{"compound": "the gas-phase dissociative electron attachment e⁻ + AlMe2(SiMe3) → AlMe2 + SiMe3⁻", "method": "PBE0-D3(BJ)//ωB97X-D3(BJ)", "remark": "not checked against measurements", "0 K thermochemical limit for the reaction [eV]": 2.10}
{"compound": "gas-phase dissociative electron attachment e⁻ + HfCpMe → HfMe⁻ + Cp", "method": "CCSD(T)//ωB97X-D3(BJ)", "remark": "not checked against measurements", "0 K thermochemical limit for the reaction [eV]": 4.23}
{"compound": "the gas-phase dissociative electron attachment e⁻ + Lu(OH)2 → Lu(OH) + OH⁻", "method": "r²SCAN-D4//ωB97X-D3(BJ)", "remark": "not checked against measurements", "0 K thermochemical limit for the reaction [eV]": 3.18}
{"compound": "the gas-phase ion-pair formation e⁻ + Ge(O)Me → GeO⁻ + CH3⁺ + e⁻", "method": "B2GP-PLYP-D3(BJ)//ωB97X-D3(BJ)", "remark": "not checked against measurements", "0 K thermochemical limit for the reaction [eV]": 10.00}